[DFT (PBE)] HfTi2NbN4 (hafnium titanium niobium nitride) [P3m1, No. 156], neutral vacancy on the Nb sublattice, 32-atom cell: average outward relaxation of the first-neighbor shell around the defect = 0.070 Å, max. displacement of host atoms = 0.092 Å
[r2SCAN meta-GGA] Ge5SiN8 [I-4, No. 82], neutral vacancy on the N sublattice (next to 2 Ge and 1 Si), 28-atom cell: average outward relaxation of the first-neighbor shell around the defect = -0.046 Å, max. displacement of host atoms = 0.208 Å
[DFT (PBEsol)] HfTa2NbC4 (hafnium tantalum niobium carbide) [I4/mmm, No. 139], neutral Nb-on-Ta antisite, 32-atom cell: average outward relaxation of the first-neighbor shell around the defect = 0.012 Å, max. displacement of host atoms = 0.013 Å
[r2SCAN meta-GGA] GaSc5N6 (gallium scandium nitride) [P-6m2, No. 187], neutral vacancy on the Sc sublattice (site 2 of 3), 36-atom cell: average outward relaxation of the first-neighbor shell around the defect = 0.073 Å, max. displacement of host atoms = 0.171 Å
[DFT (PBEsol)] RuCuAl4 intermetallic [P4/mmm, No. 123], neutral vacancy on the Al sublattice, 24-atom cell: average outward relaxation of the first-neighbor shell around the defect = -0.080 Å, max. displacement of host atoms = 0.342 Å
[r2SCAN meta-GGA] AuIn4 intermetallic [I4/mmm, No. 139], neutral vacancy on the In sublattice (12-fold site), 25-atom cell: average outward relaxation of the first-neighbor shell around the defect = -0.095 Å, max. displacement of host atoms = 0.212 Å
[PBE+D3(BJ)] Mo3WS6Se2 [P3m1, No. 156], neutral W-on-Mo antisite (site 2 of 3), 36-atom cell: average outward relaxation of the first-neighbor shell around the defect = 0.000 Å, max. displacement of host atoms = 0.004 Å
[DFT (PBEsol)] Ge3Si [P3m1, No. 156], neutral vacancy on the Ge sublattice (site 6 of 9), 48-atom cell (remark: doubtful: the k-mesh, or the interpolation on it, may be too coarse): average outward relaxation of the first-neighbor shell around the defect = -0.382 Å, max. displacement of host atoms = 0.403 Å
[DFT (PBEsol)] L21 MnNi2Si, neutral Si-on-Ni antisite, 32-atom cell: average outward relaxation of the first-neighbor shell around the defect = 0.047 Å, max. displacement of host atoms = 0.121 Å
[r2SCAN meta-GGA] SnSi7C8 [Pm], neutral Si vacancy (site 5 of 7), 32-atom cell: average outward relaxation of the first-neighbor shell around the defect = 0.323 Å, max. displacement of host atoms = 0.761 Å
[DFT (PBEsol)] CuAl7 intermetallic [P2/m, No. 10], neutral vacancy on the Cu sublattice, 32-atom cell: average outward relaxation of the first-neighbor shell around the defect = 0.011 Å, max. displacement of host atoms = 0.113 Å
[DFT-LDA] Al5BN4P2 [P3m1, No. 156], neutral vacancy on the Al sublattice (site 3 of 5), 36-atom cell: average outward relaxation of the first-neighbor shell around the defect = -0.152 Å, max. displacement of host atoms = 2.067 Å